Q: What does r2SCAN give for the (001) surface plane of MnNiGe (space group Pnma, orthorhombic) (14.0 Å film)?
A: The near-Fermi-level density of states (DOS, window half-width ≈ 0.2 eV) is 0.566 states/eV per atom, the spin polarization near the Fermi level is -26.76 % and the maximum local spin moment is 4.061 μB.

Task: estimate the LDA result for the (010) surface of Ti2VSi3 (space group Amm2) (5.6 Å film).
Answer: near-Fermi-level density of states (DOS, window half-width ≈ 0.2 eV) 0.806 states/eV per atom